At the DFT (r2SCAN) level, an In atom (bonded to 6 O; 2.10 Å from the defect) at an O vacancy (charge +2; the missing O was bonded to 3 In and 1 Ga; nearest metals In at 2.1 Å, Ga at 2.4 Å, In at 2.5 Å, In at 2.7 Å and Ga at 3.3 Å) in amorphous In-Ga oxide (In:Ga = 3:1) (remark: such values missed their lab check, which had only other elements; a learned potential made the glass) shows a C_Q (e²qQ/h) of ¹¹⁵In of 78 MHz and an EFG asymmetry parameter η of 0.82.
At the HSE06 on r2SCAN geometries level, an In atom (bonded to 6 O; 2.81 Å from the defect) at an O vacancy with one H 3.8 Å away (charge -1; as H on metal; the missing O was bonded to 3 In and 1 Zn; the metals nearest to the vacant site are Zn at 1.8 Å, In at 1.8 Å, In at 2.2 Å, Zn at 2.9 Å and In at 3.2 Å) in amorphous oxide of In and Zn in the atomic ratio 2:1 (remark: such values missed their lab check, which had only other elements; a learned potential made the glass; it may ionize in a larger cell; metals trap two of the electrons, and in HSE06 such forms are almost never as stable as charge +1; the sign means little, as η is near 1) shows a C_Q (e²qQ/h) of ¹¹⁵In of 269 MHz.